## elemental ruthenium (P63/mmc, No. 194), unsupported (11-20) film with a thickness of 0.68 nm, made, 5 ML thick
RPBE on rescaled r²SCAN geometries results
remark: functionals differ widely on its moments
highest atom-resolved magnetic moment: 0.32 μ_B
min. on-site moment μ_min (negative if antiparallel to μ_max): 0.01 μ_B
summed site magnetic moments Σm_i per 10-atom cell: 1.38 μ_B

## cobalt monoaluminide (Pm-3m, No. 221), freestanding [110]-oriented nanowire, 1.31 nm in diameter,, wire stoichiometry Al24Co24, 48 atoms in the 1D unit cell
DFT (PBEsol) results
highest atom-resolved magnetic moment: 1.24 μ_B
min. on-site moment μ_min (negative if antiparallel to μ_max): -0.07 μ_B
summed site magnetic moments Σm_i per 48-atom cell: 7.62 μ_B

## wolfram (Im-3m, No. 229), freestanding [100]-oriented nanowire, 0.44 nm in diameter,, 3-atom repeat unit
r2SCAN meta-GGA results
remark: magnetic here, unlike the bulk, perhaps spuriously
highest atom-resolved magnetic moment: 0.21 μ_B
min. on-site moment μ_min (negative if antiparallel to μ_max): -0.04 μ_B
summed site magnetic moments Σm_i per 3-atom cell: 0.13 μ_B

## TiSi2 (Fddd), free-standing 0.81 nm diameter [010] nanowire, with a the shortest axis and c the longest, 30 atoms per repeat, as Ti10Si20
PBEsol on rescaled r²SCAN geometries results
remark: partly reconstructed from the ideal cut; functionals differ widely on its moments
highest atom-resolved magnetic moment: 0.28 μ_B
min. on-site moment μ_min (negative if antiparallel to μ_max): 0.00 μ_B
summed site magnetic moments Σm_i per 30-atom cell: 0.90 μ_B

## cobalt metal (Fm-3m, No. 225), unsupported (100) film with a thickness of 0.52 nm, made, 3 ML thick
r²SCAN on rescaled PBEsol geometries results
highest atom-resolved magnetic moment: 1.99 μ_B
min. on-site moment μ_min (negative if antiparallel to μ_max): 1.79 μ_B
summed site magnetic moments Σm_i per 3-atom cell: 5.77 μ_B

## titanium monosilicide (Pnma, No. 62), freestanding [010]-oriented nanowire, 0.56 nm in diameter,, wire stoichiometry Ti3Si3, 6 atoms in the 1D unit cell
r2SCAN meta-GGA results
remark: magnetic here, unlike the bulk, perhaps spuriously
highest atom-resolved magnetic moment: 1.10 μ_B
min. on-site moment μ_min (negative if antiparallel to μ_max): -0.25 μ_B
summed site magnetic moments Σm_i per 6-atom cell: 1.39 μ_B

## niobium monoarsenide (I41md, No. 109), unsupported (001) film with a thickness of 0.59 nm, made, thickness: 4 atomic layers, termination: asymmetric (Nb on top), adsorbate: H (ordered, top side only), coverage: 8.3 atoms/nm²
r2SCAN meta-GGA results
remark: magnetic here, unlike the bulk, perhaps spuriously; functionals differ widely on its moments
highest atom-resolved magnetic moment: 0.54 μ_B
min. on-site moment μ_min (negative if antiparallel to μ_max): -0.02 μ_B
summed site magnetic moments Σm_i per 5-atom cell: 0.59 μ_B

## titanium monoaluminide (P4/mmm, No. 123), freestanding [001]-oriented nanowire, 0.45 nm in diameter,, indices of the four-atom cell, 4 atoms per repeat, as Al2Ti2
PBEsol on rescaled r²SCAN geometries results
highest atom-resolved magnetic moment: 0.89 μ_B
min. on-site moment μ_min (negative if antiparallel to μ_max): -0.01 μ_B
summed site magnetic moments Σm_i per 4-atom cell: 1.76 μ_B